DFT results

amorphous InGaZnO4 (a-InGaZnO4), O atom (bonded to 2 In and 2 Ga; 3.43 Å from the defect) at interstitial H (charge +1; as a hydroxyl; nearest metals In at 2.5 Å, Ga at 2.6 Å, Ga at 2.7 Å, Zn at 2.7 Å and In at 3.0 Å) by HSE06 on r²SCAN geometries (remark: such values missed their lab check; a learned potential made the glass) → nuclear quadrupole coupling constant C_Q of ¹⁷O -2.30 MHz
non-crystalline In-Ga oxide of metal composition In:Ga = 1:1, O atom (bonded to 3 In; 3.49 Å from the defect) at an O vacancy (charge +2; the missing O was bonded to 3 In; nearest metals In at 1.9 Å, In at 2.3 Å, In at 2.4 Å, In at 3.1 Å and Ga at 3.2 Å) by HSE06 on r²SCAN geometries (remark: such values missed their lab check; a learned potential made the glass) → nuclear quadrupole coupling constant C_Q of ¹⁷O 6.13 MHz
amorphous Ga-Zn oxide (Ga:Zn = 5:1), O atom (neighbours Ga at 1.86 Å (which has 4 O), Ga at 1.87 Å (4 O), Zn at 1.97 Å (4 O); 2.23 Å from the defect) at an O vacancy (charge +2; the missing O was bonded to 2 Ga and 1 Zn; nearest metals Ga at 2.0 Å, Zn at 2.4 Å, Ga at 2.9 Å, Ga at 3.0 Å and Ga at 3.1 Å) by DFT-r2SCAN (remark: such values missed their lab check; a learned potential made the glass; includes a lasting rearrangement of the glass) → nuclear quadrupole coupling constant C_Q of ¹⁷O 6.03 MHz, quadrupole asymmetry parameter η 0.19
amorphous Ga2O3 (a-Ga2O3), O atom (bonded to 3 Ga; 2.54 Å from the defect) at an O vacancy holding one H (charge -1; as H on metal; the missing O was bonded to 3 Ga; nearest metals Ga at 1.3 Å, Ga at 1.8 Å, Ga at 2.5 Å, Ga at 3.0 Å and Ga at 3.1 Å) by DFT-r2SCAN (remark: such values missed their lab check; a learned potential made the glass; metals trap two of the electrons, and in HSE06 such forms are almost never as stable as charge +1) → nuclear quadrupole coupling constant C_Q of ¹⁷O 6.56 MHz, quadrupole asymmetry parameter η 0.58
amorphous multicomponent oxide with In, Ga and Zn cations in a mole ratio of 4:2:3, O atom (bonded to 4 In at 2.20 to 2.40 Å), quenched, defect-free, sample ID 3 by LAK on r²SCAN geometries (remark: such values missed their lab check; a learned potential made the glass) → nuclear quadrupole coupling constant C_Q of ¹⁷O -2.36 MHz
amorphous multicomponent oxide with In, Ga and Zn cations in a mole ratio of 1:3:2, O atom (bonded to 3 Ga; 3.65 Å from the defect) at an O vacancy holding one H (charge -1; as H on metal; the missing O was bonded to 1 In and 2 Ga; nearest metals Ga at 1.5 Å, Ga at 1.7 Å, In at 2.7 Å, Zn at 3.1 Å and In at 3.5 Å) by LAK on r²SCAN geometries (remark: such values missed their lab check; a learned potential made the glass; metals trap two of the electrons, and in HSE06 such forms are almost never as stable as charge +1) → nuclear quadrupole coupling constant C_Q of ¹⁷O 4.71 MHz
amorphous multicomponent oxide with In, Ga and Zn cations in a mole ratio of 3:1:2, O atom (bonded to 1 In, 1 Ga and 2 Zn at 1.85 to 2.54 Å), quenched, defect-free, sample ID 7 by DFT-r2SCAN (remark: such values missed their lab check; a learned potential made the glass) → nuclear quadrupole coupling constant C_Q of ¹⁷O 3.62 MHz, quadrupole asymmetry parameter η 0.51
amorphous multicomponent oxide with In, Ga and Zn cations in a mole ratio of 4:1:1, O atom (bonded to 3 In and 1 Ga; 3.75 Å from the defect) at an O vacancy holding one H (charge +1; as H on metal; the missing O was bonded to 3 In and 1 Zn; nearest metals In at 2.0 Å, In at 2.2 Å, Zn at 2.3 Å, In at 2.4 Å and Zn at 3.2 Å) by DFT-r2SCAN (remark: such values missed their lab check; a learned potential made the glass) → nuclear quadrupole coupling constant C_Q of ¹⁷O 2.19 MHz, quadrupole asymmetry parameter η 0.46
amorphous In-Ga-Zn oxide (In:Ga:Zn = 1:3:6), O atom (bonded to 1 In, 2 Ga and 1 Zn; 2.83 Å from the defect) at interstitial H (charge -1; as H on metal; nearest metals Ga at 1.6 Å, Zn at 2.0 Å, Zn at 2.1 Å, Zn at 3.2 Å and Zn at 3.3 Å) by DFT-r2SCAN (remark: such values missed their lab check; a learned potential made the glass; usually not the lowest form at this charge) → nuclear quadrupole coupling constant C_Q of ¹⁷O 3.15 MHz, quadrupole asymmetry parameter η 0.24
non-crystalline In-Ga oxide of metal composition In:Ga = 1:5, O atom (bonded to 3 Ga; 2.71 Å from the defect) at interstitial H (charge -1; as H on metal; nearest metals Ga at 1.6 Å, Ga at 2.6 Å, Ga at 3.1 Å, Ga at 3.2 Å and Ga at 3.3 Å) by DFT-r2SCAN (remark: such values missed their lab check; a learned potential made the glass; usually not the lowest form at this charge) → nuclear quadrupole coupling constant C_Q of ¹⁷O 4.05 MHz, quadrupole asymmetry parameter η 0.52
non-crystalline In-Ga oxide of metal composition In:Ga = 3:1, O atom (bonded to 2 In and 1 Ga at 1.83 to 2.17 Å), quenched, defect-free, sample ID 1 by HSE06 on r²SCAN geometries (remark: such values missed their lab check; a learned potential made the glass) → nuclear quadrupole coupling constant C_Q of ¹⁷O 5.23 MHz
non-crystalline In-Zn oxide of metal composition In:Zn = 1:2, O atom (neighbours Zn at 1.96 Å (which has 4 O), Zn at 2.04 Å (5 O), Zn at 2.06 Å (4 O), Zn at 2.09 Å (4 O), In at 2.63 Å (5 O); 3.93 Å from the defect) at an O vacancy holding one H (charge -1; as H on metal; the missing O was bonded to 4 In; nearest metals In at 1.9 Å, In at 2.2 Å, In at 2.3 Å, In at 2.7 Å and Zn at 2.9 Å) by HSE06 on r²SCAN geometries (remark: such values missed their lab check; a learned potential made the glass; it may ionize in a larger cell; metals trap two of the electrons, and in HSE06 such forms are almost never as stable as charge +1) → nuclear quadrupole coupling constant C_Q of ¹⁷O 3.24 MHz, quadrupole asymmetry parameter η 0.79
amorphous multicomponent oxide with In, Ga and Zn cations in a mole ratio of 10:1:1, O atom (neighbours Ga at 1.88 Å (which has 3 O), In at 2.10 Å (5 O), In at 2.14 Å (5 O); 2.59 Å from the defect) at an O vacancy holding one H (charge -1; as H on metal; the missing O was bonded to 3 In; nearest metals Ga at 1.6 Å, In at 2.1 Å, In at 2.1 Å, In at 2.2 Å and In at 3.9 Å) by DFT-r2SCAN (remark: such values missed their lab check; a learned potential made the glass; it may ionize in a larger cell; metals trap two of the electrons, and in HSE06 such forms are almost never as stable as charge +1) → nuclear quadrupole coupling constant C_Q of ¹⁷O 4.71 MHz, quadrupole asymmetry parameter η 0.82